| Crystal | Case | Functional | Remark | Result |
|---|---|---|---|---|
| dried non-crystalline SiO₂ featuring exposed, strained Si sites and free OH groups at an areal density of 1.4 nm⁻² | reaction RuO4 → RuO3* + O* (opening one of the surface's Si-O bonds), simulation cell cross-section 1.45 nm² | HSE06-D3(BJ)//r²SCAN+rVV10 | r2SCAN+rVV10 missed its lab check on barriers; a higher saddle may lie on the way; an unconfirmed saddle; one patch of a glass that a learned potential made; the slab has a lower form | activation energy from the adsorbed state 0.49 eV; ETS relative to the separated reactants -0.24 eV |
| Si(100)(2×1)-H, one H atop each dimer atom | etch step (*Ge)(*Si)(*SiH)SiF + HF(g) → (*Si)(*SiH)SiF2 + *GeH (HF breaking the Si-Ge back bond; Ge in place of one of the site's Si neighbours), 1.18 nm^2 surface supercell | rev-vdW-DF2//r²SCAN+rVV10 | r2SCAN+rVV10 missed its lab check on barriers | activation barrier relative to the adsorbed state 1.42 eV; transition state energy with respect to the separated reactants 1.10 eV; reverse reaction barrier 1.68 eV |
| clean Si(001)-(2×1) with one Ge atom in the nearest equivalent top-layer site not bonded to the reaction site | reaction AsH3(g) → AsH2* + H* (dissociative adsorption) at the two atoms of one dimer (bare Si and bare Si), periodic surface cell, 2.36 nm² | rev-vdW-DF2//r²SCAN+rVV10 | r2SCAN+rVV10 missed its lab check on barriers | activation barrier relative to the adsorbed state 0.55 eV; ETS relative to separated reactants -0.27 eV; Ea,rev 1.99 eV |
| otherwise clean GaN(11-20) | reaction NH3(g) + CH3* → NH2* + CH4(g) (exchange with a surface group; the molecule's H atom bonds to the surface group's C atom, and the rest of the molecule stays on the surface) at a surface Ga atom, a neighbouring N bears H, 1.14 nm² cell | rev-vdW-DF2//r²SCAN+rVV10 | not checked against measurements; the products lie above the transition state; the saddle covers only part of the step | activation barrier relative to the adsorbed state 1.72 eV; ETS relative to separated reactants 0.10 eV; energetic span of the reaction path, desorption included (largest rise from any state to a later one) 1.81 eV |
| 2×1-reconstructed Ge(100) with each dimer atom terminated by one H | reaction Ge-H* + TiCl4 → Ge-TiCl3* + HCl (ligand exchange on a hydrogen-ended surface), periodic surface cell, 1.28 nm² | RPBE//r²SCAN+rVV10 | not checked against measurements | activation barrier relative to the adsorbed state 1.41 eV; ETS relative to separated reactants 1.91 eV; Eb,rev referenced to the adsorbed products 0.31 eV; energetic span of the reaction path, desorption included (largest rise from any state to a later one) 1.91 eV |
| bare TiN(100) surface | reaction ZnEt2 → ZnEt* + Et* (dissociative adsorption), periodic surface cell, 1.16 nm² | RPBE//r²SCAN+rVV10 | r2SCAN+rVV10 missed its lab check on barriers | activation barrier relative to the adsorbed state 1.10 eV; ETS relative to separated reactants 1.44 eV; Ea,rev 0.31 eV; overall reaction barrier, maximum energy rise from any state to a subsequent state 1.44 eV |
| hydrogenated amorphous silicon carbide (SiC:H) with 42% H (modelled as Si40C44H60) | reaction Si-H + H2 → Si-H + H2 of one molecule with one Si-H bond, at the bond with the lowest transition state found | r²SCAN on r²SCAN+rVV10 geometries | barely checked against measurements; the glass is a bond-switching model; probably about 0.2 eV too low, to judge by coupled cluster on molecules | reaction barrier measured from the molecule's most stable state beside the bond 2.30 eV |
| clean tungsten (110) surface | reaction [C2H3O2]* + MoOF4 → F* + [C2H3O2]MoOF3* at a full inhibitor layer of acetic acid (bound by AcOH → C2H3O2* + ½ H2; 7.4 per nm²), simulation cell cross-section 1.48 nm² | r²SCAN+rVV10 | not checked against measurements; a higher saddle may lie on the way; from a constrained structure, not a true saddle; the adsorbed precursor is ionized, so this holds only at about one per cell | activation energy from the adsorbed state 2.59 eV |
| pristine rutile TiO₂(110) | etch step CH3Cl(g) → CH3 (on 1 O) + Cl (on 1 Ti) (CH3Cl breaking its C-Cl bond), 1.15 nm^2 surface supercell | rev-vdW-DF2//r²SCAN+rVV10 | not checked against measurements; sensitive to the slab's thickness | activation barrier relative to the adsorbed state 1.67 eV; transition state energy with respect to the separated reactants 1.07 eV; reverse reaction barrier 2.28 eV; overall activation energy, taken as the largest climb from any state to a later one 1.67 eV |
| amorphous Si₃N₄, surface groups: 4.3 NH₂/nm² + 4.3 NH/nm² | reaction N-H* + WF6 → N-WF5* + HF, simulation cell cross-section 1.16 nm² | r²SCAN+rVV10 | this method missed its lab check on barriers; its edge-sharing tetrahedra may be unusually reactive; one patch of a glass that a learned potential made; the adsorbed molecule has a nearly broken bond; the saddle may be that of another motion; the slab has a lower form | activation energy from the adsorbed state 0.93 eV |
| a-SiCN:H (21 at.% H, Si₄₆N₃₂C₂₆H₂₈) | reaction Si-H + HF → Si-F + H2 of one molecule with one Si-H bond, at the bond site of the lowest-energy saddle point identified | r²SCAN on r²SCAN+rVV10 geometries | barely checked against measurements; the glass is a bond-switching model; this glass's gap and easiest reactions may be those of defects; probably about 0.2 eV too low, to judge by coupled cluster on molecules; a higher saddle may lie on the way | reaction barrier measured from the molecule's most stable state beside the bond 0.73 eV |
| clean molybdenum (110) surface | reaction Ru(EtCp)2 → Ru(EtCp)* + EtCp* (Ru(EtCp)2 = bis(ethylcyclopentadienyl)ruthenium), simulation cell cross-section 1.12 nm² | rev-vdW-DF2//r²SCAN+rVV10 | r2SCAN+rVV10 missed its lab check on barriers; a higher saddle may lie on the way; crowded by its periodic images; the adsorbed molecule has a nearly broken bond | activation energy from the adsorbed state 0.85 eV |
| hydroxylated monoclinic HfO₂(1̄11) with 2.3 terminal and 2.3 bridging OH/nm² | reaction O-HfBr3* + H2O → O-HfBr2(OH)* + HBr (co-reactant's ligand exchange; following O-H* + HfBr4 → O-HfBr3* + HBr; the grafted Hf is bonded to two O and one OH of the surface), periodic surface cell, 1.31 nm² | ωB97M-V//r²SCAN+rVV10 | r2SCAN+rVV10 missed its lab check on barriers; a higher saddle may lie on the way; a lower path may exist; other bonds change too; the barrier may be largely the molecule's release from another site | activation barrier relative to the adsorbed state 1.58 eV; ETS relative to separated reactants -0.10 eV; ΔE‡_rev (referenced to an intermediate) 0.62 eV; energetic span of the reaction path, desorption included (largest rise from any state to a later one) 1.83 eV |
| amorphous Al₂O₃ surface with an OH density of 7.2 nm⁻² | reaction Hf(OtBu)4 → Hf(OtBu)3* + OtBu* (Hf(OtBu)4 = tetrakis(tert-butoxo)hafnium), simulation cell cross-section 2.22 nm² | rev-vdW-DF2//r²SCAN+rVV10 | r2SCAN+rVV10 missed its lab check on barriers; includes a surface proton's move; one patch of a glass that a learned potential made; the saddle may be that of another motion; the slab has a lower form | activation energy from the adsorbed state 0.92 eV |
| clean GaP(001)-2×4 with mixed dimers | reaction PH3(g) → PH2* + H* (dissociative adsorption; PH2 goes to the Ga atom and H to the P atom) at the two atoms of one dimer (bare Ga and bare P), 2.36 nm² cell | rev-vdW-DF2//r²SCAN+rVV10 | r2SCAN+rVV10 missed its lab check on barriers | activation barrier relative to the adsorbed state 0.93 eV; ETS relative to separated reactants 0.36 eV; Ea,rev 1.16 eV |